{"compound": "In2NbVO8", "space_group": "Amm2", "system": "1 + 1 superlattice", "method": "r2SCAN", "formation energy [eV atom⁻¹]": -2.35}
{"compound": "CoZnGe", "space_group": "Amm2", "method": "SCAN", "remark": "doubtful: it includes the strain energy of another functional's geometry", "formation energy [eV atom⁻¹]": -0.07}
{"compound": "Ta5V5Ru2", "space_group": "Pmmm", "system": "superlattice period 1 + 1", "method": "PBEsol", "formation energy [eV atom⁻¹]": -0.13}
{"compound": "NbMo5", "space_group": "C2/m", "method": "r2SCAN", "formation energy [eV atom⁻¹]": -0.07}
{"compound": "Mn2Co2SiGe", "space_group": "P-3m1", "system": "2 + 2 superlattice", "method": "LDA", "formation energy [eV atom⁻¹]": -0.32}
{"compound": "NbFeNi2", "space_group": "P4/mmm", "method": "PET-OMat-S (machine-learned potential)", "formation energy [eV atom⁻¹]": -0.17}
{"compound": "LaAu4In", "space_group": "F-43m", "method": "r2SCAN", "formation energy [eV atom⁻¹]": -0.52}
{"compound": "MgCoPtIn", "space_group": "P4/mmm", "system": "superlattice period 1 + 1", "method": "r2SCAN", "formation energy [eV atom⁻¹]": -0.26}
{"compound": "PdSeS", "space_group": "P212121", "method": "vdW-DF3-opt2", "remark": "doubtful: it includes the strain energy of another functional's geometry", "formation energy [eV atom⁻¹]": -0.31}
{"compound": "Zr2WSi2", "space_group": "P4/mbm", "method": "PBEsol", "formation energy [eV atom⁻¹]": -0.81}
{"compound": "BaAgSb", "space_group": "P63/mmc", "method": "PET-OMat-S (machine-learned potential)", "formation energy [eV atom⁻¹]": -0.77}
{"compound": "Cu2SnSb", "space_group": "P-6m2", "method": "PBEsol", "formation energy [eV atom⁻¹]": -0.05}